Calculated properties

Q: What does GGA-PBEsol give for ordered CuCl0.75Br0.25 (P3m1) (+1.2% uniaxial strain along [1-100])?
A: The energy relative to the unstrained structure is 0.124 meV/atom.